Simulation summary

## clean GaAs(110) surface, recoil ejection of Ga from the surface, kick 25° from the outward normal at a random open azimuth to the Ga atom with 3 Ga-As bonds to the surface, 0.66 Å below the highest atom, 1.35 nm² cell at 0 K, single trajectory after a 6.752 eV recoil
r²SCAN molecular dynamics results
rise of the Ga (at 13.66 fs): 0.52 Å
rise of the Ga (at 27.91 fs): 1.02 Å
rise of the Ga (at 44.15 fs): 1.51 Å
rise of the Ga (at 61.7 fs): 2.01 Å
rise of the Ga (at 80.5 fs): 2.50 Å
rise of the Ga (at 104.86 fs): 3.07 Å